First-principles data

GaN(0001), with NH2 on three in four of the top Ga atoms and NH3 on the rest, band of the torsion of NH2 bonded to Ga (mixed with the Ga-N stretch of NH2 bonded to Ga; the 2nd highest in wavenumber of 4 such; one mode per cell), 1.0 nm² cell
functional: r2SCAN+rVV10
remark: not checked against measurements; the slab has an unscreened polarization field
IR intensity per cell with the field normal to the surface: 0.1 km/mol

clean Ru(0001) surface, band of the C-H stretch of CH3 bonded to N (the higher in wavenumber of 2 such; 2 modes per cell) at the reacting site before the step NMe2* + H* → HNMe2 (earlier: HNMe2 dissociates at a bond to H), in-plane cell area of 1.0 nm²
functional: DFT-PBEsol
remark: not checked against measurements
IR intensity per cell with the field normal to the surface: 36 km/mol

α-cristobalite SiO2(101) with 4.9 single silanols per nm², band of the Hf-Cl stretch of Cl bonded to Hf (the higher in wavenumber of 2 such; one mode per cell) at the reacting site after the step O-HfCl3* + MeOH → O-HfCl2(OMe)* + HCl (earlier: HfCl4 binds at O-H and loses Cl as HCl), 1.6 nm² cell
functional: r2SCAN+rVV10
remark: not checked against measurements; the product may have lower forms; less sure, as it couples to atoms that were held
IR intensity per cell with the field normal to the surface: 32 km/mol

clean W(110) surface, band of the W-C stretch of CH bonded to two C and W (mixed with the skeletal bend at CH bonded to two C and three W; bend of CH bonded to two C and W; the higher in wavenumber of 2 such; one mode per cell) at the reacting site after the step RuCp2 → Ru(C5H5)* + C5H5*, in-plane cell area of 1.1 nm²
functional: rev-vdW-DF2
remark: not checked against measurements; the product may have lower forms
IR intensity per cell with the field normal to the surface: 0.0 km/mol

hydroxylated (1̄11)-oriented monoclinic HfO₂ surface with 2.3 × 10¹⁴ terminal and 2.3 × 10¹⁴ bridging OH per cm², band of the Hf-O stretch of OH bonded to Hf (one mode per cell) at the reacting site before the step O-H* + TaCl5 → O-TaCl4* + HCl, in-plane cell area of 1.3 nm²
functional: rev-vdW-DF2
remark: not checked against measurements; less sure, as it couples to atoms that were held
IR intensity per cell with the field normal to the surface: 26 km/mol

bare Mo(110), band of the C-O stretch of O bonded to C and two Mo (the higher in wavenumber of 2 such; one mode per cell) at the reacting site after the step CoCp(CO)2 → Co(C5H5)(CO)* + CO*, 1.1 nm² cell
functional: rev-vdW-DF2
remark: not checked against measurements; the product may have lower forms
IR intensity per cell with the field normal to the surface: 13 km/mol

otherwise clean Si0.75Ge0.25(001)-2×1, band of the bend of SiH bonded to Ge and two Si (mixed with the bend of SiH bonded to three Si; 2 modes per cell) at the reacting site before the step H* + H* → H2(g) (at the two atoms of one dimer (Si-H and Si-H)), in-plane cell area of 2.4 nm²
functional: DFT-PBEsol
remark: not checked against measurements
IR intensity per cell with the field normal to the surface: 0.2 km/mol

hydroxylated α-Al2O3(0001), with 15.3 bridging OH per nm², band of the wag of SiH2 bonded to Cl and O (mixed with the scissor of SiH2 bonded to Cl and O; one mode per cell) at the reacting site after the step O-H* + SiH2Cl2 → O-SiH2Cl* + HCl, 1.4 nm² cell
functional: rev-vdW-DF2
remark: not checked against measurements; the product may have lower forms
IR intensity per cell with the field normal to the surface: 11 km/mol

Ir(111)-(2×2)-O (fcc hollow, 1/4 ML), band of the bend of CH bonded to two C and Ru (the 5th highest in wavenumber of 6 such; 2 modes per cell) at the reacting site after the step RuCp2 → Ru(C5H5)* + C5H5*, in-plane cell area of 1.0 nm²
functional: r2SCAN+rVV10
remark: not checked against measurements; the product may have lower forms
IR intensity per cell with the field normal to the surface: 0.4 km/mol

Si(100)-(2×1), with one H on each dimer atom, band of the C-C stretch of CH bonded to two C and Ru (mixed with the bend of CH bonded to two C and Ru; the higher in wavenumber of 2 such; 2 modes per cell) at the reacting site after the step Si-H* + RuCp2 → Si-Ru(C5H5)* + CpH, 1.2 nm² cell
functional: DFT-PBEsol
remark: not checked against measurements; the product may have lower forms
IR intensity per cell with the field normal to the surface: 0.9 km/mol

clean Rh(111) surface, band of the rock of CH3 bonded to N (the 2nd highest in wavenumber of 3 such; one mode per cell) at the reacting site before the step NMe2* + H* → HNMe2 (earlier: HNMe2 dissociates at a bond to H), in-plane cell area of 1.0 nm²
functional: rev-vdW-DF2
remark: not checked against measurements
IR intensity per cell with the field normal to the surface: 0.0 km/mol

β-Si₃N₄(101̄0) with 4.5 NH₂/nm² and 4.5 NH/nm², band of the N-H stretch of hydrogen-bonded NH2 bonded to Hf and Si (one mode per cell) at the reacting site after the step N-H* + HfCl4 → N-HfCl3* + HCl, in-plane cell area of 1.3 nm²
functional: rev-vdW-DF2
remark: not checked against measurements; the product may have lower forms
IR intensity per cell with the field normal to the surface: 0.2 km/mol